C4H4O4²⁻ binding to [Fe(H2O)6]³⁺ in water to give [Fe(C4H5O4)(OH)(H2O)4]⁺ with release of H2O, ligand, in any protonation state: succinate; r2SCAN-D4/SMD//B3LYP-D4 with no outer waters (remark: the same calculation in ωB97M-V/SMD missed its lab check; the method's mean absolute error on like measurements is 8.8 log units); log10 of the complex formation constant at 25 °C: 30.2
amorphous In-Zn oxide (In:Zn = 1:3), O atom (bonded to 1 In and 3 Zn; 3.36 Å from the defect) at an O vacancy (charge +2; the missing O was bonded to 4 Zn; nearest metals Zn at 2.4 Å, Zn at 2.5 Å, Zn at 2.6 Å, Zn at 2.6 Å and Zn at 3.3 Å); HSE06 on r2SCAN geometries (remark: such values missed their lab check; a learned potential made the glass; includes a lasting rearrangement of the glass); ¹⁷O NMR quadrupolar coupling parameter C_Q: 1.72 MHz
zinc-blende-type AlN alloyed with B and Lu at cation fractions of 8.33% and 8.33%, respectively, stress-free, one quasi-random Al40B4Lu4N48 cell; HSE06 on r2SCAN+rVV10 geometries (remark: not checked against measurements); energy above the wurtzite phase: 53.3 meV per formula unit
bare ruthenium(0001) versus amorphous SiO2, OH coverage 4.1 nm⁻², initial uptake of (1,3-cyclohexadiene)(p-cymene)ruthenium after the inhibitor (dimethylamino)trimethylsilane (100 Pa; a layer with a one-molecule gap in each cell wherever it stays), precursor at 10 Pa; transition-state theory on r2SCAN+rVV10 (no better than guessing on published processes) (remark: this method missed its lab check on sticking probabilities; first steps on ideal surfaces, not a film's selectivity; one patch of a glass that a learned potential made; the limits are for a further step that takes 1 s or no time; the slab has a lower form; this approach missed its lab check on selectivity; uptake on Ru(0001) may be too high; uptake on SiO2 is rough); lower estimate of log10 of the relative uptake rate, Ru(0001) vs. SiO2, at T = 150 °C: 12.5; lower estimate of log10 of the relative uptake rate, Ru(0001) vs. SiO2, at T = 250 °C: 11.4; upper limit of log10 of the uptake rate on Ru(0001) over that on SiO2 at 150 °C: 20.3; upper limit of log10 of the uptake rate on Ru(0001) over that on SiO2 at 250 °C: 20.3
an isolated pair of neutral Si and Sb atoms, lowest electronic state found, classical scattering by the repulsive part of the potential, by centre-of-mass energy; scalar-relativistic Hartree-Fock (remark: not checked against measurements; the basis may hold a barely bound electron too tightly); momentum-transfer cross section at 3000 eV: 0.593 Å²
reaction of surface-bound Si3H8 with one bromine adatom to yield SiH3SiH2SiH2 and HBr, both adsorbed, on the Si-terminated (210) face of TiSi (b axis shortest, a axis longest); r2SCAN+rVV10//rev-vdW-DF2 (remark: the same calculation in rev-vdW-DF2 missed its lab check; an adsorbate has partly split; a lower path, on which other bonds change too, may exist); Ea relative to separately adsorbed reactants: 1.64 eV
rearranged form of bare monoclinic HfO2(001), after replacing 0.9 O per nm² by 2 Br each, reaction O(surface) + Br2(g) → 2 Br(surface) + 1/2 O2(g), 1.05 nm² cell; RPBE//r2SCAN+rVV10 (remark: not checked against measurements); mean energy change of the reaction on going from zero to this coverage: -0.62 eV
diamond cubic Si, substitutional Te (Te(Si)), charge 0, atom: Si with 3 Si at 2.34 Å and 1 Te at 2.64 Å, 2.6 Å from the defect; r2SCAN ΔSCF (remark: such values missed their lab check; one k-point can split like atoms by about 0.3 eV; the frozen core may make Si's shifts 10 to 20% too large); initial-state Si 2p binding-energy shift with respect to the pristine crystal: 0.67 eV
clean ruthenium (0001) surface, ordered monolayer of the carboxylic acid C13H10O2 (R-COOH → RCOO* + ½ H2, R = biphenyl-4-yl), 3.17 molecules per nm², 1 per cell; rev-vdW-DF2; average number of bonds anchoring the adsorbate to the surface: 2 per molecule; average O–Ru bond length (molecule–surface): 2.08 Å
polar Pca2₁ phase of HfO2 with 3.12 cat.% Ca and compensating vacancies on 1.56% of O sites, (111) film at -2% biaxial strain, one quasi-random Hf31CaO63 cell, lowest unconstrained path found for polarization reversal in 32 formula units; r2SCAN+rVV10; volume per cation at the transition state: 32.82 Å^3; computed electronic band gap (at the transition state): 4.2 eV
WN (space group Pm-3m), Mo substituting for W (Mo(W)), rich limits set by the pure elements or spontaneous vacancies, ignoring other compounds; optB86b-vdW on r2SCAN geometries (remark: not checked against measurements); dissolution energy of Mo from bulk Mo (W-rich): -0.03 eV; dissolution energy of Mo from bulk Mo (N-rich): -1.11 eV
neutral N atom interacting with a neutral Ag atom in vacuum, lowest electronic state found, relative to the separate atoms; scalar-relativistic CCSD(T) (remark: not checked against measurements); potential energy of interaction with the atoms 1.6 Å apart: 1.078 eV; potential energy of interaction with the atoms 1.8 Å apart: -0.502 eV; potential energy of interaction with the atoms 2 Å apart: -0.884 eV
amorphous In-Ga-Zn-O (In:Ga:Zn = 1:1:2), O atom (neighbours Zn at 2.05 Å (which has 4 O), In at 2.18 Å (6 O), In at 2.21 Å (5 O), In at 2.29 Å (5 O); 2.87 Å from the defect) at an O vacancy holding one H (charge +1; as H on metal; the missing O was bonded to 1 In, 1 Ga and 2 Zn; nearest metals Zn at 1.9 Å, Ga at 1.9 Å, In at 2.2 Å, Zn at 2.4 Å and In at 3.4 Å); LAK ΔSCF on r2SCAN geometries (remark: not checked against measurements; a learned potential made the glass; without the cell's charged background, about 0.2 eV higher per unit of positive charge); XPS chemical shift ΔEb of the O 1s level relative to its mean in the defect-free film: -0.49 eV
Si(100)-(2×1), with one H on each dimer atom versus methylated amorphous SiO2 (a model of SiOCH), with 2.8 Si-CH3 and 1.4 OH per nm², initial uptake of tricarbonyl(2,3-dimethylbutadiene)ruthenium with no inhibitor, precursor at 10 Pa; transition-state theory on optB88-vdW//r2SCAN+rVV10 (no better than guessing on published processes) (remark: r2SCAN+rVV10 missed its lab check on sticking probabilities; first steps on ideal surfaces, not a film's selectivity; one patch of a glass that a learned potential made; the slab may have a lower form; this approach missed its lab check on selectivity; uptake on SiOCH may be too low); log10 of the uptake rate on hydrogen-terminated silicon relative to SiOCH at 150 °C: -4.2
sulfur substituted for copper at the (101)[010] symmetrical tilt grain boundary in theta-CuAl2, one solute atom per 0.92 nm²; PBEsol (remark: not checked against measurements; a lower structure of the clean boundary exists); solute-induced change in the work of separation per solute atom in the Rice-Wang model, lowest-energy site on either fracture surface (negative = embrittling): -1.70 eV
gaseous SeI2, name: selenium diiodide; ωB97M-V//ωB97X-D3(BJ) (remark: not checked against measurements; spin-contaminated; probably a little low, as the bonds to iodine come out too short); anion vertical electron detachment energy (VEDE): 3.41 eV
neutral K atom interacting with a neutral Ga atom in vacuum, lowest electronic state found, relative to the separate atoms; scalar-relativistic MP2 (remark: not checked against measurements); potential energy of interaction with the atoms 0.2 Å apart: 10953.8 eV; potential energy of interaction with the atoms 0.25 Å apart: 6701.8 eV; potential energy of interaction with the atoms 0.3 Å apart: 4321.0 eV; potential energy of interaction with the atoms 0.35 Å apart: 2936.5 eV; potential energy of interaction with the atoms 0.4 Å apart: 2092.3 eV; potential energy of interaction with the atoms 0.45 Å apart: 1540.6 eV
gas-phase reaction cyclo[C(CH3)(SiH3)CHCHCHCH] → cyclo[C(SiH3)CHCHCHCH] + CH3; r2SCAN-D4//PBE0-D3(BJ) (remark: not checked against measurements); enthalpy change for the reaction at 298 K: 269.5 kJ mol⁻¹
the first transition state in the aqueous cleavage of the Si-O bond of Si(OH)F2-OSi(OH)3 (a cluster model of SiO2) by HF2⁻, 3 further explicit waters, etchant at 1 mol/L, associative path; at this point: Si-F forms and H transfer; ωB97M-V/SMD//B3LYP-D4; Si–O(leaving group) Wiberg bond index: 0.75; net atomic charge of the silicon centre from intrinsic atomic orbitals: 2.03 e; IAO charge q(O) of the leaving atom: -1.02 e; Wiberg bond index of the forming Si–F bond: 0.20
neutral Be atom interacting with a neutral Ir atom in vacuum, lowest electronic state found, head-on collision, by centre-of-mass energy; scalar-relativistic ωB97M-V (remark: not checked against measurements; lacks spin-orbit coupling, which matters here); r_min at 1 eV: 1.462 Å; r_min at 3 eV: 1.387 Å; r_min at 10 eV: 1.236 Å; r_min at 30 eV: 1.027 Å; r_min at 100 eV: 0.790 Å
alpha-quartz SiO2, Al–F complex (Al(Si)–F(i)), charge +1, spin 1/2, about C1 symmetry, nucleus: Al with 4 O at 1.66 to 1.86 Å, part of the defect, 1.74 Å from the atom with the most spin; PBEsol on HSE06 geometries (remark: a lower, rearranged state exists; HSE06, which gave the structure, may spread the hole too far); ²⁷Al nuclear quadrupole coupling constant (NQCC): -17.5 MHz; site spin magnetisation (Voronoi-cell integration): -0.006 electrons
gaseous ReCp(CO)2(PEt3); PBE0-D3(BJ); dipole moment of the molecule, μ: 4.96 D; ε_HOMO: -5.78 eV; computed HOMO–LUMO gap: 5.37 eV; E_ZPE: 797.7 kJ mol⁻¹; standard molar entropy S°_m(298 K): 606 J/(mol K); harmonic frequency of the strongest IR band: 1978 cm⁻¹
bare Rh(111), reaction aniline → NHPh* + H* (by N-H scission), 0.99 nm² cell; RPBE//r2SCAN+rVV10 (remark: r2SCAN+rVV10 missed its lab check on barriers; its electronic state is in doubt; r2SCAN+rVV10's magnetism here may be an artefact); transition-state energy relative to the adsorbed state: 1.04 eV; apparent activation energy relative to the separated reactants: 0.36 eV
bare Ir(111) surface, C atom (bonded to H, 2 C and Co; one of 5 alike) of intact adsorbed CoCp(CO)2, coverage 0.98 per nm²; r2SCAN ΔSCF on r2SCAN+rVV10 geometries (remark: not checked against measurements; partly dissociated, with a bond stretched by over 18%; at best metastable, as a reacted form is lower); core-level C 1s binding-energy shift (relative to C bonded to H, 2 C and Co in gaseous CoCp(CO)2, after adding the adsorbate-free surface's work function): -1.07 eV; initial-state part of the C 1s shift (relative to C bonded to H, 2 C and Co in gaseous CoCp(CO)2, after adding the adsorbate-free surface's work function): 1.13 eV; final-state (screening) part of the C 1s shift (relative to C bonded to H, 2 C and Co in gaseous CoCp(CO)2, after adding the adsorbate-free surface's work function): -2.20 eV